rev-vdW-DF2 run on AlCl4 adsorbed on Al-terminated D023-ZrAl3(110) finished: closest Al(ads)–Zr(surf) contact = 2.87 angstrom, shortest Al-Al bond length at the adsorbate/surface interface = 2.94 angstrom, closest Cl(ads)–Al(surf) contact = 2.33 angstrom, r_max(Al–Cl), adsorbate-internal bonds = 2.50 angstrom